Calculated properties

| Compound | Symmetry | System | Theory | Remark | Result |
|---|---|---|---|---|---|
| HfWN2 | P3m1 | - | PBE | doubtful: it includes the strain energy of another functional's geometry | formation energy -0.56 eV per atom |
| Ta6PtPd | P4/mmm | - | WC | - | density of states within about 0.2 eV of the Fermi level 0.948 states/eV per atom |
| MnCo2Nb2O8 | C2/c | - | r2SCAN | - | magnetic moment 0.85 μB per atom |
| RuCu9Al2 | P-3m1 | - | r2SCAN+rVV10 | - | theoretical band gap 0.00 eV |
| Ti7C3N4 | I4mm | at p = 3 GPa | LAK | - | density of states within about 0.4 eV of the Fermi level 0.314 states/eV per atom |
| CdSn3O4 | Pmm2 | - | PBE+D3 | doubtful: so small a gap may close between the k-points | theoretical band gap 0.05 eV |
| Zr2Si | I4/mcm | - | PBE | - | density of states within about 0.2 eV of the Fermi level 0.544 states/eV per atom |
| Hg2Zn3S4Se | R3m | - | Stillinger-Weber (force field) | - | lowest optical phonon at the zone centre (negative if imaginary) 36.70 cm⁻¹ |